DFT results

Task: estimate the AM05 result for orthorhombic SrHfRu$_{2}$Ge$_{2}$ (space group No. 31) (ε_[010] = +2%, uniaxial).
Answer: near-Fermi-level density of states (DOS, window half-width ≈ 0.4 eV) 0.608 states/eV per atom

Task: estimate the GGA-PBE result for an isolated sheet of elemental iodine (I).
Answer: near-Fermi-level density of states (DOS, window half-width ≈ 0.4 eV) 0.525 states/eV per atom

Q: What does AM05 give for Bi2Sr2CaCu2O8 (space group I4/mmm) (remark: doubtful)?
A: The near-Fermi-level density of states (DOS, window half-width ≈ 0.4 eV) is 0.169 states/eV per atom.

Q: What does GGA-PBEsol give for V2STe2 (space group P-6m2) (spins alternating (0001) planes)?
A: The near-Fermi-level density of states (DOS, window half-width ≈ 0.4 eV) is 0.655 states/eV per atom, the spin polarisation of the electronic states near the Fermi level is -28.47 %, the largest on-site spin moment is 1.005 μ_B and the energy relative to the solution obtained from ferromagnetic initial spins is 0.01 meV per V atom.